Formula & System & Theory & Remark & Result \\
\hline
ZrSiO$_{4}$ glass & reaction Si-O + H2 → Si-H + H-O of one molecule with one Si-O bond, TS structure for a 1.64 Å scissile bond chosen as representative, where the attacked silicon has 4 O ligands and the leaving oxygen binds 2 Si at 120° to the bond & r2SCAN+rVV10 & a learned potential made the glass; other bonds change too; the highest of 2 saddles & atoms-in-molecules (AIM) charge on the Si undergoing attack 3.19 e; Bader charge on the leaving O atom -1.53 e; q$_{Bader}$(attacking H of the molecule) -0.60 e; partial charge (Bader) on the transferred H 0.56 e \\
H-containing amorphous SiOCN (11 at.% H, simulated as Si$_{40}$O$_{40}$N$_{18}$C$_{10}$H$_{14}$) & reaction Si-O + HBr → Si-Br + H-O of one molecule with one Si-O bond, before the molecule arrives, at one 1.63 Å bond selected for its low-energy transition state, attacked Si coordinated to 4 O, leaving O to 2 Si at 144° to that bond & r2SCAN+rVV10 & the glass is a bond-switching model & atoms-in-molecules (AIM) charge on the Si undergoing attack 3.26 e; Bader charge on the leaving O atom -1.63 e \\
silicon-rich hydrogenated amorphous silicon nitride (SiN:H) with 13% H (modelled as Si52N56H16) & reaction Si-H + HBr → Si-Br + H2 of one molecule with one Si-H bond, at one 1.48 Å bond picked for a low transition state, with the attacked Si bonded to 1 H and 3 N, and the leaving H to 1 Si, in the product & r2SCAN+rVV10 & the glass is a bond-switching model & atoms-in-molecules (AIM) charge on the Si undergoing attack 2.99 e; Bader charge on the Br atom of the molecule -0.70 e \\
Si$_{2}$N$_{2}$O glass & reaction Si-N + HCl → Si-Cl + H-N of one molecule with one Si-N bond, at one 1.72 Å bond picked for a low transition state, with the attacked Si bonded to 1 O and 3 N, and the leaving N to 3 Si at angles of 87° and 122° to the bond, before the molecule comes & r2SCAN+rVV10 & a learned potential made the glass & atoms-in-molecules (AIM) charge on the Si undergoing attack 3.13 e; Bader charge on the leaving N atom -2.29 e \\
amorphous SiO$_{2}$ (densified) & reaction Si-O + NH3 → Si-NH2 + H-O of one molecule with one Si-O bond, molecular precursor state at one 122° Si–O–Si bridge selected for a low transition state, bond to be broken 1.64 Å, 4 O on the attacked Si, 2 Si on the leaving O & r2SCAN+rVV10 & the glass is a bond-switching model & atoms-in-molecules (AIM) charge on the Si undergoing attack 3.26 e; Bader charge on the leaving O atom -1.62 e; Bader charge on the N atom of the molecule -1.33 e; partial charge (Bader) on the transferred H 0.45 e \\
a-SiO$_{2}$ (1 OH per 6 Si, Si$_{36}$O$_{75}$H$_{6}$ supercell) & reaction Si-O + HBr → Si-Br + H-O of one molecule with one Si-O bond, at the transition state for a single 1.61 Å bond picked because its product lies low, with 4 O on the attacked Si and 2 Si on the leaving O at 141° to the bond & r2SCAN+rVV10 & the glass is a bond-switching model & atoms-in-molecules (AIM) charge on the Si undergoing attack 3.19 e; Bader charge on the leaving O atom -1.57 e; Bader charge on the Br atom of the molecule -0.64 e; partial charge (Bader) on the transferred H 0.64 e \\
organosilicate glass (SiCOH) with CH2 as a quarter of its bridges (modelled as Si32C16O48H32) & reaction Si-C + CH3OH → Si-OCH3 + H-C of one molecule with one Si-C bond, at one 1.85 Å bond picked as typical, with the attacked Si bonded to 2 O and 2 C, and the leaving C to 2 H and 2 Si at angles of 109°, 109° and 110° to the bond, before the molecule comes & r2SCAN+rVV10 & the glass is a bond-switching model & atoms-in-molecules (AIM) charge on the Si undergoing attack 3.03 e; Bader charge on the leaving C atom -1.49 e \\
amorphous SiOₓ with x = 1.75 (modelled as Si40O70) & reaction Si-O + HCl → Si-Cl + H-O of one molecule with one Si-O bond, at one 1.65 Å bond picked for a low transition state, with the attacked Si bonded to 3 O and 1 Si, and the leaving O to 2 Si at an angle of 135° to the bond, in the product & r2SCAN+rVV10 & the glass is a bond-switching model & atoms-in-molecules (AIM) charge on the Si undergoing attack 2.26 e; Bader charge on the leaving O atom -1.49 e; Bader charge on the Cl atom of the molecule -0.74 e; partial charge (Bader) on the transferred H 0.68 e \\
a-SiC:H (42 at.% H, Si$_{40}$C$_{44}$H$_{60}$) & reaction Si-H + HBr → Si-Br + H2 of one molecule with one Si-H bond, at one 1.48 Å bond picked as typical, with the attacked Si bonded to 1 H, 1 C and 2 Si, and the leaving H to 1 Si, in the product & r2SCAN+rVV10 & the glass is a bond-switching model & atoms-in-molecules (AIM) charge on the Si undergoing attack 0.86 e; Bader charge on the Br atom of the molecule -0.67 e \\
BPSG dielectric containing three boron and two phosphorus atoms per 14 silicon atoms (represented by Si$_{28}$B$_{6}$P$_{4}$O$_{75}$) & reaction Si-O + HCl → Si-Cl + H-O of one molecule with one Si-O bond, once the molecule has reacted with one 1.61 Å bond between the attacked Si (bonded to 4 O) and the leaving O (bonded to 2 Si, bond angle 140°), selected for its low transition state & r2SCAN+rVV10 & the glass is a bond-switching model; the attacked bond doesn't fully break & atoms-in-molecules (AIM) charge on the Si undergoing attack 3.22 e; Bader charge on the leaving O atom -1.57 e; Bader charge on the Cl atom of the molecule -0.76 e; partial charge (Bader) on the transferred H 0.70 e \\
amorphous Hf2Si2O5N2 & reaction Si-N + H2 → Si-H + H-N of one molecule with one Si-N bond, at one 1.69 Å bond picked as typical, with the attacked Si bonded to 2 O and 2 N, and the leaving N to 3 Si at angles of 120° and 151° to the bond, at the transition state & r2SCAN+rVV10 & a learned potential made the glass; other bonds change too; the attacked bond doesn't fully break & atoms-in-molecules (AIM) charge on the Si undergoing attack 3.11 e; Bader charge on the leaving N atom -2.14 e; q$_{Bader}$(attacking H of the molecule) -0.56 e; partial charge (Bader) on the transferred H 0.39 e \\
H-free amorphous silicon oxycarbide with 9 at.% C (Si$_{42}$C$_{10}$O$_{64}$ model) & reaction Si-C + HBr → Si-Br + H-C of one molecule with one Si-C bond, at one 1.89 Å bond picked as typical, with the attacked Si bonded to 2 O and 2 C, and the leaving C to 4 Si at angles of 82°, 112° and 120° to the bond, with the molecule beside it, before it reacts & r2SCAN+rVV10 & the glass is a bond-switching model & atoms-in-molecules (AIM) charge on the Si undergoing attack 3.03 e; Bader charge on the leaving C atom -2.74 e; Bader charge on the Br atom of the molecule -0.15 e; partial charge (Bader) on the transferred H 0.16 e \\
a-Si:H with C_H = 10 at.% (simulation cell: H$_{12}$Si$_{108}$) & reaction Si-Si + CH3OH → Si-OCH3 + H-Si of one molecule with one Si-Si bond, at one 2.45 Å bond picked for a low transition state, with the attacked Si bonded to 1 H and 3 Si, and the leaving Si to 4 Si at angles of 109°, 119° and 122° to the bond, before the molecule comes & r2SCAN+rVV10 & a learned potential made the glass & atoms-in-molecules (AIM) charge on the Si undergoing attack 0.44 e; Bader charge on the leaving Si atom 0.04 e \\
porous organosilicate glass (SiCOH) with two methyl groups to three Si (modelled as Si27C18O45H54) & reaction Si-O + H2S → Si-SH + H-O of one molecule with one Si-O bond, at one 1.61 Å bond picked for a low transition state, with the attacked Si bonded to 4 O, and the leaving O to 2 Si at an angle of 146° to the bond, before the molecule comes & r2SCAN+rVV10 & the glass is a bond-switching model & atoms-in-molecules (AIM) charge on the Si undergoing attack 3.27 e; Bader charge on the leaving O atom -1.64 e \\
PSG with a cation fraction P/(P + Si) of 1/9 (model Si$_{32}$P$_{4}$O$_{74}$) & reaction Si-O + H2S → Si-SH + H-O of one molecule with one Si-O bond, TS for attack on Si with 4 O ligands, at one bond of length 1.62 Å selected for a low transition state, leaving O attached to 2 Si at 132° relative to the bond & r2SCAN+rVV10 & the glass is a bond-switching model & atoms-in-molecules (AIM) charge on the Si undergoing attack 3.14 e; Bader charge on the leaving O atom -1.51 e; Bader charge on the S atom of the molecule -0.44 e; partial charge (Bader) on the transferred H 0.44 e \\
Zn$_{2}$SiO$_{4}$ glass & reaction Si-O + CH3OH → Si-OCH3 + H-O of one molecule with one Si-O bond, product, representative 1.65 Å bond, attacked Si with 4 O neighbours, leaving O with 1 Si + 2 Zn neighbours at 90° and 161° to the bond & r2SCAN+rVV10 & a learned potential made the glass; other bonds change too; the attacked bond doesn't fully break & atoms-in-molecules (AIM) charge on the Si undergoing attack 3.22 e; Bader charge on the leaving O atom -1.42 e; Bader charge on the O atom of the molecule -1.34 e; partial charge (Bader) on the transferred H 0.66 e \\